| Crystal | Space group | Method | Remark | Result |
|---|---|---|---|---|
| Ba2 Ge1 Pt4 Zn3 | P-4m2, #115 | DFT (r2SCAN) | - | bare Drude plasma energy 4.21 eV; lowest bare plasma energy over all polarisations 1.97 eV; ħω of the lowest plasmon 11.77 eV; Q_LSP (−ε′/ε″) at 633 nm 0.47; absorptance averaged over the solar spectrum in the opaque limit 40 %; fraction of daylight transmitted by a 10-nm-thick film 34 % |
| Co1 Ge2 Mg2 Ni1 | Ibam, #72 | DFT (r2SCAN) | - | average volume per atom 16 Å^3/atom |
| TaMo2Te6 | C2/m | r2SCAN+rVV10 | - | Ta 5d partial density of states at the Fermi level per eV per Ta atom 0.18; Mo 4d partial density of states at the Fermi level per eV per Mo atom 0.44; Te 5s partial density of states at the Fermi level per eV per Te atom 0.004; Te 5p partial density of states at the Fermi level per eV per Te atom 0.13 |
| Al1 La3 O6 | Cmc2_1, #36 | DFT (r2SCAN) | - | electron effective mass m* 2.80 m₀ |
| Mg1 O24 S6 V3 | P1, #1 | r2SCAN+U | - | ∂Eg/∂p -3.2 meV/GPa; calculated derivative of the band gap with respect to ln V 0.16 eV; calculated V(∂Eg^dir/∂V) -0.15 eV; normalized volume derivative of the magnetic moment, (V/M)(dM/dV) 0.14; bulk modulus 48.8 GPa |
| ErHg | Pm-3m | DFT (r2SCAN) | - | real part ε1 of the complex permittivity for 633 nm light 1.4; imaginary part of the dielectric function at 633 nm 16 |
| C10H6Cd2O10 | C2/c, #15 | r2SCAN+rVV10 | - | ⟨V_Bader⟩(Cd) 14.3 Å3; ⟨V_Bader⟩(H) 2.9 Å3; ⟨V_Bader⟩(C) 7.7 Å3; ⟨V_Bader⟩(O) 15.3 Å3 |
| C5H10N2O7P2 | P-1, #2 | r2SCAN+rVV10 shifted to the HSE06 gap | - | refractive index at 589 nm in a direction 54° from the a axis 1.59; refractive index at 589 nm approximately along c* 1.70; index of refraction at 589 nm along a principal axis tilted 31° from b 1.71 |
| La2Au6In | P-3m1 | DFT (r2SCAN) | - | La 5d partial density of states at the Fermi level per eV per La atom 0.89; La 4f partial density of states at the Fermi level per eV per La atom 0.11; Au 5d partial density of states at the Fermi level per eV per Au atom 0.067; In 5s partial density of states at the Fermi level per eV per In atom 0.098; In 5p partial density of states at the Fermi level per eV per In atom 0.49 |
| Sn2 Zr1 | P6_222, #180 | DFT (r2SCAN) | - | plasma frequency ωp 4.37 eV; rms Fermi velocity ⟨v_F²⟩^(1/2) 6.27 ×10⁵ m/s; ρ0 × λ 16.8 ×10⁻¹⁶ Ω m²; minimum plasma frequency 4.08 eV; plasma frequency along the direction where it is highest 4.51 eV; ρ × λ (best axis) 15.5 ×10⁻¹⁶ Ω m² |
| MnAgZn | P4/nmm | DFT (r2SCAN) | - | average volume per atom 15 Å^3/atom |
| Ni1 Pd3 Sb2 | Ibam, #72 | hybrid DFT (HSE06) | - | calculated Eg 0.0 eV |
| YbSi2 | I41/amd | DFT (r2SCAN) | - | real part ε1 of the complex permittivity for 633 nm light -4.8; imaginary part of the dielectric function at 633 nm 21 |
| Mn3 Ni12 Zr1 | P4/mmm, #123 | DFT (r2SCAN) | - | average volume per atom 12 Å^3/atom |
| Ba2BiInTe5 | Cmc21 | r2SCAN+rVV10 | - | ∂Eg/∂p 2.6 meV/GPa; calculated derivative of the band gap with respect to ln V -0.09 eV; calculated V(∂Eg^dir/∂V) 0.38 eV; bulk modulus 32.5 GPa |
| La1 Li1 O1 Te1 | P4/nmm, #129 | DFT (r2SCAN) | - | conduction-band effective mass parallel to the ab plane 2.1 m₀; electron mass parallel to the c-axis 0.64 m₀ |
| Cr1 O6 Sr2 Ta1 | I4/m, #87 | r2SCAN+U | - | net spin moment 0.0 μ_B/atom |
| As3 La1 S6 | P2_1/m, #11 | r2SCAN+rVV10 | - | ⟨V_Bader⟩(La) 19.6 Å3; ⟨V_Bader⟩(As) 17.9 Å3; ⟨V_Bader⟩(S) 26.5 Å3 |
| AuCl (gold monochloride) | I4_1/amd, #141 | r2SCAN+rVV10 | - | conduction-band effective mass parallel to the ab plane 0.20 m₀; electron mass parallel to the c-axis 0.18 m₀ |
| Sc4Co2CuGa | R-3m | DFT (r2SCAN) | metallic, and in good metals electrons carry most of the heat | bulk-to-shear modulus ratio 1.66; longitudinal sound velocity 5.64 km s⁻¹; vt 3.26 km s⁻¹; average elastic wave velocity vm 3.62 km s⁻¹; Debye temperature TD 420 K; minimal lattice thermal conductivity (k_min) 1.0 W m⁻¹ K⁻¹ |
| NaBa3Ru2O9 | P63/mmc | DFT (r2SCAN) | - | optical absorption per unit volume of a small spherical particle in water between 400 and 700 nm 8.2 μm²/μm³; optical absorption per unit volume of a small spherical particle in water between 700 and 1350 nm 2.6 μm²/μm³ |
| Ba1 O12 Rh2 Se4 | P2/c, #13 | DFT (r2SCAN) | - | average volume per atom 15 Å^3/atom |
| Mn1 Nb1 Pd4 | C2/m, #12 | DFT (r2SCAN) | - | largest magnetic moment from the spin density integrated over an atomic sphere 4.11 μ_B |
| BeP2O6 (beryllium metaphosphate) | C222_1, #20 | DFT (r2SCAN) | - | ΔE(VB1–VB2) 0.03 eV |
| Sr2RhZn5 | I4mm | DFT (r2SCAN) | - | CIE 1976 lightness 82; redness (a*) 1; b* (CIELAB color) 2; CIELAB chroma C* 3 |
| F6 Li2 Mg1 Tl2 | R-3m, #166 | r2SCAN shifted to the HSE06 gap | - | refractive index for 589 nm light polarised normal to the c axis 1.72; real part of the refractive index for E ∥ c at 589 nm 1.75 |
| Cu1 Hf1 Pd1 Zn1 | F-43m, #216 | DFT (r2SCAN) | - | density of states at the Fermi level 0.56 per eV per atom |
| La1 Ni4 Sn12 | Im-3, #204 | DFT (r2SCAN) | - | occupation n_5s per Sn atom 1.5; mean energy of the filled tin 5s states measured from the Fermi level -7.09 eV; occupation n_5p per Sn atom 2.5; mean energy of the filled tin 5p states measured from the Fermi level -2.97 eV |
| Ni1 Pt2 Ru2 | I4/mmm, #139 | DFT (r2SCAN) | - | N(EF) including spin-orbit coupling 1.02 per eV per atom; cohesive energy Ec including the spin-orbit interaction 5.46 eV/atom |
| Cl6 Cs1 Mn1 Sr1 | C2, #5 | r2SCAN+U+rVV10 | - | VB effective density of states at room temperature 1e+21 cm^-3; spacing between the uppermost valence band and the next one of like spin 0.50 eV; depth of the opposite-spin valence-band top below the VBM 0.54 eV |
| Ag1 Ba4 Mg1 | P4/mmm, #123 | DFT (r2SCAN) | - | ⟨V_Bader⟩(Ba) 46.2 Å3; ⟨V_Bader⟩(Mg) 52.9 Å3; ⟨V_Bader⟩(Ag) 47.0 Å3 |
| YBiMoO6 | P-31c | DFT (r2SCAN) | - | average Bader charge of Y 2.25 e; average Bader charge of Bi 2.08 e; average Bader charge of Mo 2.85 e; average Bader charge of O -1.20 e |